First-principles data

## Pd2ScY (P4/mmm)
r2SCAN meta-GGA results
Fermi-level DOS projected onto Y 4d orbitals (per eV per Y atom): 0.65
Fermi-level DOS projected onto Sc 3d orbitals (per eV per Sc atom): 0.74
Fermi-level DOS projected onto Pd 4d orbitals (per eV per Pd atom): 0.17